Simulation summary

| formula | space group | functional | formation energy referenced to the Imm2 phases of CdZn<sub>4</sub>Se<sub>3</sub>Te<sub>2</sub> and HgZn<sub>4</sub>Se<sub>3</sub>Te<sub>2</sub> [meV/atom] |
|---|---|---|---|
| CdHgZn<sub>8</sub>Se<sub>6</sub>Te<sub>4</sub> | C2 | DFT-HSE06 | -0.151 |